{"compound": "low quartz (silicon(IV) oxide)", "system": "Feᵢ defect, charge +1, spin 3/2, about C2 symmetry, nucleus: Si with 4 O at 1.59 to 1.64 Å, 2.73 Å from the atom with the most spin", "method": "r²SCAN on HSE06 geometries", "integrated spin magnetization in the atom's Voronoi volume [electrons]": -0.001}
{"compound": "beta-trisilicon tetranitride", "system": "N(Si) defect, charge -2, spin 1/2, about C1 symmetry, nucleus: Si with 4 N at 1.72 to 1.78 Å, 2.6 Å from the atom with the most spin", "method": "HSE06", "integrated spin magnetization in the atom's Voronoi volume [electrons]": 0.009, "local p-channel spin population (PAW-sphere projection) [electrons]": 0.001, "N_d↑ − N_d↓ in the atom's PAW sphere [electrons]": 0.003}
{"compound": "baddeleyite-type hafnium dioxide", "system": "W(Hf) defect, charge 0, spin 1, about C1 symmetry, nucleus: Hf with 7 O at 2.04 to 2.25 Å, 3.4 Å from the atom with the most spin", "method": "r²SCAN on HSE06 geometries", "integrated spin magnetization in the atom's Voronoi volume [electrons]": 0.005}
{"compound": "4H-carborundum", "space_group": "P6₃mc, No. 186", "system": "V(C) defect, 4H polytype, charge -1, spin 1/2, on the quasi-cubic site of C, about Cs symmetry, nucleus: C with 4 Si at 1.87 to 1.93 Å, 1.93 Å from the atom with the most spin, mean of 2 alike", "method": "r²SCAN on HSE06 geometries", "integrated spin magnetization in the atom's Voronoi volume [electrons]": 0.058}
{"compound": "hexagonal lanthanum(III) oxide", "space_group": "P3̄m1, No. 164", "system": "V(O) defect, charge -1, spin 1/2, on the O site with 6 La at a mean 2.73 Å, about C3v symmetry, nucleus: La with 6 O at 2.34 to 2.73 Å, 6.13 Å from the atom with the most spin, mean of 3 alike", "method": "DD-PBE0 on HSE06 geometries", "remark": "this charge is never the stable one; the defect's images may have set the spin's place", "integrated spin magnetization in the atom's Voronoi volume [electrons]": -0.004}
{"compound": "diamond cubic elemental silicon", "space_group": "Fd3̄m, No. 227", "system": "Mnᵢ defect, charge +1, spin 2, about C3v symmetry, nucleus: Si with 4 Si at 2.35 to 2.36 Å, 4.53 Å from the atom with the most spin, mean of 6 alike", "method": "HSE06", "integrated spin magnetization in the atom's Voronoi volume [electrons]": 0.003, "s-orbital spin population in the atom's PAW sphere [electrons]": 0.001, "local p-channel spin population (PAW-sphere projection) [electrons]": 0.003}
{"compound": "alpha-Al2O3", "space_group": "R-3c", "system": "interstitial W, charge +1, spin 1/2, about Ci symmetry, nucleus: Al with 6 O at 1.83 to 2.01 Å, 2.86 Å from the atom with the most spin, mean of 2 alike", "method": "DD-PBE0 on HSE06 geometries", "integrated spin magnetization in the atom's Voronoi volume [electrons]": 0.004}
{"compound": "zincblende gallium monophosphide", "space_group": "F4̄3m, No. 216", "system": "Gaᵢ defect, charge +2, spin 1/2, about Td symmetry, nucleus: Ga with 4 P at 2.34 to 2.45 Å, 4.86 Å from the atom with the most spin, mean of 4 alike", "method": "DD-PBE0 on HSE06 geometries", "integrated spin magnetization in the atom's Voronoi volume [electrons]": 0.052}
{"compound": "zircon-type hafnium(IV) silicate", "system": "V(O)–V(O) complex, charge -3, spin 1/2, about C1 symmetry, nucleus: Si with 3 O at 1.71 to 1.75 Å, 2.66 Å from the atom with the most spin", "method": "DD-PBE0 on HSE06 geometries", "integrated spin magnetization in the atom's Voronoi volume [electrons]": 0.112}
{"compound": "zincblende Si₀.₅Ge₀.₅", "system": "V(Si)–Hᵢ complex, an ordered alloy, charge 0, spin 1/2, about Cs symmetry, nucleus: Si with 4 Ge at 2.39 to 2.42 Å, 5.96 Å from the atom with the most spin, mean of 2 alike", "method": "PBEsol on HSE06 geometries", "integrated spin magnetization in the atom's Voronoi volume [electrons]": 0.027}
{"compound": "sinoite (disilicon dinitride oxide)", "system": "C(N)–Hᵢ complex, charge -1, spin 1/2, about C1 symmetry, nucleus: Si with 1 O at 1.64 Å, 2 N at 1.73 to 1.74 Å and 1 C at 1.78 Å, 2.44 Å from the atom with the most spin", "method": "r²SCAN on HSE06 geometries", "remark": "this charge is never the stable one", "integrated spin magnetization in the atom's Voronoi volume [electrons]": 0.024}
{"compound": "cassiterite (tin(IV) oxide)", "system": "Al(Sn) defect, charge +1, spin 1, about C1 symmetry, nucleus: Sn with 6 O at 2.03 to 2.25 Å, 2.25 Å from the atom with the most spin, mean of 2 alike", "method": "HSE06", "integrated spin magnetization in the atom's Voronoi volume [electrons]": -0.006, "s-orbital spin population in the atom's PAW sphere [electrons]": -0.003, "local p-channel spin population (PAW-sphere projection) [electrons]": -0.005, "N_d↑ − N_d↓ in the atom's PAW sphere [electrons]": -0.003, "f component of the site's PAW-sphere spin magnetisation [electrons]": 0.001}